Computed values

At the r²SCAN+rVV10 level, a bilayer of WSSe (S-W-Se from the bottom) on WSSe (Se-W-S from the bottom) with its upper layer shifted 5/12 of the cell's long diagonal from AbA AcA stacking (sites lettered from the bottom, anions in capitals, AbA BaB is at 1/3) (remark: not checked against measurements) shows an energy relative to AbA BaB stacking of 9.16 meV per unit cell and a van der Waals gap (distance between facing atomic planes) of 3.167 Å. According to DFT-PBEsol, the band of the Mo-O stretch of OH bonded to Mo and Zn (mixed with the skeletal bend at Zn bonded to four O; bend of OH bonded to three Zn; one mode per cell) at the reacting site after the step O-H* + MoO2Cl2 → O-MoO2Cl* + HCl on hydroxylated wurtzite ZnO(0001) surface at a bridging OH coverage of 5.6 nm⁻² (1.1 nm² supercell) (remark: not checked against measurements; the slab has an unscreened polarization field; the product may have lower forms; rough, from few k-points) has an infrared intensity per cell, sum of the two in-plane polarizations of 370 km/mol.